Computed values

| Formula | Space group | System | Functional | Theoretical minimum vertical band gap [eV] |
|---|---|---|---|---|
| TaS2H | R3m | sheet, 4 layers | LDA | 2.287 |
| (10-11)-oriented MgBe2N2 surface | P-3m1, no. 164 | d_slab = 13.6 Å | HISS | 4.121 |